With PBEsol+D3(BJ), we obtain for rutile ZnF2 (P42/mnm) (+1.6% uniaxial strain along [100]) an average electron effective mass of 0.42 m₀. With GFN1-xTB (tight binding), we obtain for W2MoS4Se2 (P3m1) (-2% uniaxial strain along [0001]) an average electron effective mass of 0.82 m₀. With DFT (PBE), we obtain for MgB2TiO6 (R-3, rhombohedral) (remark: doubtful) an average electron effective mass of 4.31 m₀. With DFT (PBEsol), we obtain for LaScAl2O6 (R32, rhombohedral) an average electron effective mass of 2.07 m₀. With r²SCAN+rVV10, we obtain for Ca2TiZrO6 (P4/mmm) an average electron effective mass of 0.64 m₀. Calculations on MgCdSnGeO6 (R3, rhombohedral) (-1.5% biaxial strain in the (0001) plane) with GLLB-SC yield an average electron effective mass of 0.29 m₀. With DFT-LDA, we obtain for CuZn2ScSe4 (I-42m) an average electron effective mass of 0.61 m₀. Calculations on CdInAlO4 (Imma, orthorhombic) (-2.4% biaxial strain in the (001) plane) with DFT (PBE) yield an average electron effective mass of 0.22 m₀. With DFT-LDA, we obtain for ordered Zr0.25Ti0.75O2 (C222, orthorhombic) (-1.5% uniaxial strain along [001]) an average electron effective mass of 0.61 m₀. With DFT-LDA, we obtain for CaReH9 (P63/mmc, hexagonal) an average electron effective mass of 1.52 m₀. Calculations on 6H-SiC (-2.4% biaxial strain in the (11-20) plane) with GFN1-xTB (tight binding) yield an average electron effective mass of 0.58 m₀. Experiment gives unstrained SiC (6H, P63mc) an electron mass of 0.61 m_e. Calculations on NaFeHf2O6 (Amm2, orthorhombic) with r2SCAN meta-GGA (remark: not the ground state; doubtful) yield an average electron effective mass of 5.03 m₀.